Calculated properties

Zr5Ga2Si (I4/mcm), interstitial He / r²SCAN / He binding energy (one added atom) -2.27 eV / relaxation volume of one He interstitial 5.7 Å³ / total magnetic moment of the cell with one extra He atom relative to the pristine cell -2.48 μ_B
MgCaSi2O6 (P-1, no. 2), point defect He_i / r²SCAN / He binding energy (one added atom) -0.63 eV / relaxation volume of one He interstitial 2.3 Å³ / total magnetic moment of the cell with one extra He atom relative to the pristine cell 0.00 μ_B
FeB-type ZrGe, point defect He_i / r²SCAN / He binding energy (one added atom) -3.28 eV / relaxation volume of one He interstitial 7.3 Å³ / total magnetic moment of the cell with one extra He atom relative to the pristine cell 0.00 μ_B
Al2W4Ti2C5 (P-6m2, no. 187), point defect He_i / r²SCAN / He binding energy (one added atom) -2.71 eV / relaxation volume of one He interstitial 4.0 Å³ / total magnetic moment of the cell with one extra He atom relative to the pristine cell 0.00 μ_B
hexagonal VSi2, point defect He_i / r²SCAN / He binding energy (one added atom) -5.05 eV / relaxation volume of one He interstitial 10.9 Å³ / total magnetic moment of the cell with one extra He atom relative to the pristine cell -1.49 μ_B